Calculated properties

Crystal; Space group; Case; Method; Remark; Surface energy [J/m2]
AcZnPO; P4/nmm; (100) surface, 14.3 Å film; SevenNet-l3i5 (machine-learned potential); -; 0.81
monoclinic Ni₃Pt₄Ta₂; C2/m, No. 12; (001)-oriented surface, 7.5 Å thick film; HISS; doubtful: it includes the strain energy of another functional's geometry; 2.63
TaRh8; I4/mmm; (110) surface, 11.4 Å film; PBEsol; -; 2.65
monoclinic Sc₃Se₂S₂; C2/m, No. 12; (110)-oriented surface, 3.5 Å thick film; WC; doubtful: it includes the strain energy of another functional's geometry; 0.88